First-principles data

crystal	space group	system	method	remark	result
cubic CTi	Fm-3m	oxygen trapped by the carbon vacancy, O neighboring 6 Ti, incl. C vacancy formation, μ_O from O2(g), μ_C from pure C	RPBE on rescaled r²SCAN geometries	not checked against measurements	solution energy E_sol excluding zero-point energy -3.80 eV; ΔE_sol (with r2SCAN ZPE correction) -3.77 eV
hydroxylated In2O3(111) (bixbyite) with 3.4 μ-OH per nm²	-	reaction O-InMe2* + N2O → O-InMe(OMe)* + N2 (oxidant's insertion; following O-H* + InMe3 → O-InMe2* + CH4; the grafted In is bonded to one O and one OH of the surface), computational cell spanning 1.78 nm^2	transition-state theory on rev-vdW-DF2//r²SCAN+rVV10	not checked against measurements	base-10 log of the elementary-step rate constant, in s⁻¹, from the adsorbed initial state at 300 °C -2.5; base-10 log of the elementary-step rate constant, in s⁻¹, from the adsorbed initial state at 400 °C -0.2
scission of surface-bound CCCHCHCO into surface-bound CHCHCC and CO on Ir(100)	-	-	optB88-vdW//rev-vdW-DF2	the same calculation in rev-vdW-DF2 missed its lab check	intrinsic activation energy of the surface step, from the adsorbed reactant 0.39 eV
hydroxylated wurtzite ZnO(0001), with 5.6 bridging OH per nm²	-	reaction O-H* + Zn(acac)2 → O-Zn(acac)* + Hacac (first ligand exchange), 1.08 nm² cell	r²SCAN+rVV10	this method missed its lab check on barriers; crowded by its periodic images; the polar slab has an unscreened field	activation energy from the adsorbed state 1.33 eV; ETS relative to separated reactants -0.95 eV; reverse barrier (from the adsorbed state) 0.75 eV
beta-N4Si3	P63/m	vacancy–Hf complex (V_{N}–Hf_{Si}), on N bonded to 3 Si at 1.73 Å on average, magnetization 0 μB per cell at charge -1 and 1 μB per cell at charge -2, not the lowest-energy form at charge -2	r²SCAN	such values missed their lab check	FWHM at 0 K of the luminescence from hole capture by a centre of charge -2 0.52 eV
the aqueous reaction H3PO4 + SiF2(OH)(CH2SiH3) → SiH3(CH3) + SiF2(OH)(OP(O)(OH)2)	-	undissociated molecules at 1 mol/L in pure water, no explicit solvent	ωB97M-V/C-PCM//B3LYP-D4	checked against only a few measurements	ΔG at 25 °C -72.9 kJ/mol
O3 on fluorinated α-Al2O3(1-102) (8.2 terminal and 8.2 bridging F per nm²)	-	molecular adsorbate, areal density 0.82 nm⁻²	r²SCAN+rVV10	the surface is metastable, as it has a lower form; a bond of the surface opens	shortest O(adsorbate)-Al(surface) bond length 1.95 Å; largest-magnitude change in O-O bond length on adsorption (signed) 0.082 Å
polar orthorhombic HfO2	Pca21	Ti–Mg complex (Ti_{Hf}–Mg_{Hf}), charge -1, spin 1/2, about C1 symmetry, nucleus: O with 3 Hf at 2.05 to 2.15 Å, 2.76 Å from the atom with the most spin	HSE06	this charge is never the stable one; the electron may be partly the host's own	isotropic hyperfine parameter a for ¹⁷O -5.15 MHz; ¹⁷O anisotropic hfi parameter (A∥ − a)/2 -4.22 MHz; electric quadrupole interaction constant eQV_zz/h of O-17 2.33 MHz; electric field gradient asymmetry parameter 0.68; N↑ − N↓ in the atom's Voronoi cell 0.021 electrons; Ns↑ − Ns↓ in the atom's PAW sphere 0.001 electrons
cubic Y2O3	Ia-3	Ca on Y's site next to Zr on Y's site, charge -1, spin 1/2, on the Y site with 6 O at a mean 2.28 Å and the Y site with 6 O at a mean 2.28 Å, about C1 symmetry, nucleus: O with 1 Zr at 2.15 Å and 3 Y at 2.24 to 2.34 Å, 2.15 Å from the atom with the most spin	PBEsol on HSE06 geometries	-	isotropic hyperfine parameter a for ¹⁷O -10.8 MHz; ¹⁷O anisotropic hfi parameter (A∥ − a)/2 -4.25 MHz; electric quadrupole interaction constant eQV_zz/h of O-17 -0.92 MHz; N↑ − N↓ in the atom's Voronoi cell 0.071 electrons
zinc-blende CdTe	F-43m	Os on Cd's site, net spin 0 μB at charge +2 and 1 μB at charge +1	HSE06	from an extrapolated curve; such barriers missed their lab check, and real ones can be far lower	classical e⁻ capture barrier (CCD curve crossing, q_initial = +2) 0.70 eV
4H-SiC	P63mc	interstitial Mo, 4H polytype, charge +2, spin 1, about Cs symmetry, nucleus: Si with 4 C at 1.76 to 2.04 Å and 1 Mo at 2.24 Å, 2.24 Å from the atom with the most spin, mean of 2 alike	DD-PBE0 on HSE06 geometries	the ground state is unsure; the isotropic part lacks core polarization	Fermi-contact hyperfine coupling a for silicon-29 12.9 MHz; silicon-29 dipolar hyperfine coupling constant (A∥ − A_iso)/2 1.10 MHz
reaction Ru(dmbd)(CO)3* → Ru(CH3C(CH2)C(CH2)CH2)(CO)3* + H* on Al-terminated RuAl(100) precovered with 22.3 Ru per nm²	-	1.61 nm² cell, dmbd: 2,3-dimethylbutadiene	harmonic transition-state theory on r²SCAN+rVV10//rev-vdW-DF2	the same calculation in rev-vdW-DF2 missed its lab check on clean surfaces' barriers; may include the slab's own magnetism; the search may have missed a lower arrangement of the layer; may be too fast, as any rise to the separated fragments isn't counted	log₁₀ of the surface reaction probability per collision from the gas phase at 300 °C 0.0
orthorhombic SiTi	Pnma	Cr dissolved, element-rich limits at μi = μi(pure element) or where a vacancy formation energy reaches zero, other compounds neglected	optB86b-vdW on r²SCAN geometries	not checked against measurements	Q_int (equilibrium, Ti-rich, from the most stable site) 3.79 eV; Q_int (equilibrium, Si-rich, from the most stable site) 4.34 eV
reaction MoCp2Cl2* → MoCpCl2* + (Cp)* on Mo(110) precovered with 6.8 Cl per nm²	-	periodic surface cell of 1.75 square nanometres	rev-vdW-DF2	this method missed its lab check on clean surfaces' barriers; an adsorbed state may be short-lived; the path may rise further; only an estimate, as no saddle converged	intrinsic activation energy of the surface step, from the adsorbed reactant 1.30 eV
α-cristobalite SiO2(101) with 4.9 single silanols per nm²	-	band of the wag of CH2 bonded to C and N (2 modes per cell) at the reacting site after the step O-H* + SiMe3(NC4H8) → O-SiMe2(NC4H8)* + CH4, 1.6 nm² cell	PBEsol	such values missed their lab check in r2SCAN+rVV10; the product may have lower forms	ω_harm (intensity-weighted mean) 1307 cm^-1
BN	F-43m	Mn on B's site, charge +2, spin 1, about Td symmetry, nucleus: Mn with 4 N at 1.73 Å, part of the defect and with the most spin	DD-PBE0 on HSE06 geometries	transition-metal guests' couplings missed their lab check; the orbital term is left out, and may be large	isotropic part of the manganese-55 hyperfine interaction -50.5 MHz; A_aniso(⁵⁵Mn) (A∥ = A_iso + 2A_aniso) 0.00 MHz
bulk solid phase of CdF2	Fm-3m	etch reaction CdF2(s) + HI(g) → CdFI(g) + HF(g)	ωB97M-V//r²SCAN+rVV10	only r2SCAN+rVV10 has a lab check's verdict	overall reaction energy, normalized per atom removed 1.89 eV
threefold-coordinated As with a dangling bond, bonded to one As, one Ga and one In, near the interface of Al2O3 on the As-terminated In0.5Ga0.5As(001) surface	-	1.4 Å into the In0.5Ga0.5As from interface 2, the lower As-terminated (001) face of In0.5Ga0.5As against Al2O3, total charge 0, reaction: As-H + H2O → As-OH + H2	r²SCAN+rVV10	one path at one site in one model; an end point may not be fully relaxed; may include a change elsewhere in the stack; the path dips below its start; not checked against measurements	energy of reaction (final minus initial state) 1.16 eV
single H substituting for one O in amorphous In–Y oxide of composition In:Y = 5:1	-	charge -1, H coordinated by 2 In (1.87 Å, 2.04 Å), nearest-neighbour O of H at 2.71 Å	r²SCAN	a learned potential made the glass; this method's wavenumbers just missed their lab check	highest harmonic vibrational frequency of H 1416 cm^-1; QTAIM charge of H -0.48 e
amorphous In-Ga-Zn oxide (In:Ga:Zn = 10:1:1)	-	In atom (bonded to 6 O; 3.60 Å from the defect) at an O vacancy (charge 0; the missing O was bonded to 2 Ga and 1 Zn; nearest metals Ga at 1.5 Å, Ga at 1.7 Å, Zn at 2.1 Å, Ga at 3.2 Å and In at 3.5 Å)	HSE06 on r²SCAN geometries	such values missed their lab check, which had only other elements; a learned potential made the glass; it may ionize in a larger cell; the sign means little, as η is near 1	QCC C_Q for In-115 -183 MHz
zinc-blende SZn	F-43m	P-for-S substitution (P_{S}), N↑ − N↓ equivalent to 0 μB at q = +1 and 1 μB at q = 0	r²SCAN	the spin is unsure; one charge would lose its carrier to a band	generalized coordinate change ΔQ, charge states +1/0 10.45 amu^½ Å; ΔR_max between charge states +1 and 0 0.82 Å
amorphous In-Ga-Zn-O (In:Ga:Zn = 2:3:1)	-	In atom (with a share of the trapped electrons; neighbours O at 2.15, 2.20, 2.33 and 2.57 Å; nearest metal In at 2.88 Å; 3.06 Å from the defect) at interstitial H (charge -1; as a hydroxyl; nearest metals Ga at 2.4 Å, Ga at 2.8 Å, Zn at 2.8 Å, In at 2.9 Å and In at 3.1 Å)	r²SCAN	a learned potential made the glass; it may ionize in a larger cell; metals trap two of the electrons, and in HSE06 such forms are almost never as stable as charge +1; includes a lasting rearrangement of the glass	change in s-orbital occupation in the atomic sphere relative to the same atom in the defect-free structure 0.25
interstitial H near the interface of SiO2 on 4H-SiC(1-100)	-	5.6 Å into the 4H-SiC from interface 2, bonded to 1 C at charge +1, bonded to 4 Si at charge -1, Fermi level at the VBM of 4H-SiC, against H2 molecules	HISS	one site in one model; not checked against measurements	defect formation energy in charge state +1 0.37 eV; defect formation energy in charge state 0 3.17 eV; defect formation energy in charge state -1 4.62 eV
MoN	Pnma	Pd migration by the vacancy mechanism, on Mo's site, paired with a vacancy of Mo, axes b < c < a	PBEsol on r²SCAN geometries	the same calculation in r2SCAN missed its lab check; the perfect host can distort, which makes this less sure; a structure wasn't relaxed in its final electronic state	activation energy of diffusion at a fixed vacancy concentration 2.71 eV